Simulation summary

1. BiPd₅Se₂ (I4/mmm): r2SCAN+rVV10 volume-normalized absorption cross section of a small nanosphere in water (400–700 nm) 17 μm²/μm³, volume-normalized absorption cross section of a small nanosphere in water (700–1350 nm) 6.5 μm²/μm³
2. SrCo2B2 (I4/mmm): r2SCAN volume-normalized absorption cross section of a small nanosphere in water (400–700 nm) 17 μm²/μm³, volume-normalized absorption cross section of a small nanosphere in water (700–1350 nm) 8.0 μm²/μm³
3. Ga3Al (I4/mmm): r2SCAN volume-normalized absorption cross section of a small nanosphere in water (400–700 nm) 1.6 μm²/μm³, volume-normalized absorption cross section of a small nanosphere in water (700–1350 nm) 0.54 μm²/μm³
4. Sn₃Rh₉Y₃Ge₂ (P6̄2m): r2SCAN volume-normalized absorption cross section of a small nanosphere in water (400–700 nm) 16 μm²/μm³, volume-normalized absorption cross section of a small nanosphere in water (700–1350 nm) 4.5 μm²/μm³
5. Sn₄Au₂Rh (C2/m): r2SCAN volume-normalized absorption cross section of a small nanosphere in water (400–700 nm) 13 μm²/μm³, volume-normalized absorption cross section of a small nanosphere in water (700–1350 nm) 4.0 μm²/μm³
6. AgMg₄Ba₅ (P4/mmm): r2SCAN volume-normalized absorption cross section of a small nanosphere in water (400–700 nm) 27 μm²/μm³, volume-normalized absorption cross section of a small nanosphere in water (700–1350 nm) 12 μm²/μm³
7. PdSbF₆ (Fm3̄m): r2SCAN volume-normalized absorption cross section of a small nanosphere in water (400–700 nm) 8.4 μm²/μm³, volume-normalized absorption cross section of a small nanosphere in water (700–1350 nm) 32 μm²/μm³
8. Zr₅CN₄ (R3̄m): r2SCAN volume-normalized absorption cross section of a small nanosphere in water (400–700 nm) 50 μm²/μm³, volume-normalized absorption cross section of a small nanosphere in water (700–1350 nm) 1.1 μm²/μm³